Crystal & Case & Method & Remark & d(C–H) [Å] & d(C–Si) [Å] & Height relative to the topmost heavy atom of the surface before adsorption [Å] \\
\hline
amorphous SiO2 with 4.1 OH per nm² & C atom (in C7H18NSi, which has no bond to the surface; bonded to 3 H and Si; one of 3 alike) of reacted trimethyl(pyrrolidino)silane (turned into C7H18NSi (with H from the slab, with no bond to the surface)), coverage 0.69 per nm² & r²SCAN+rVV10 & one small patch, and a learned potential made the glass; the surface is metastable, as it has a lower form; other products may be lower & 1.09 & 1.85 & 3.1 \\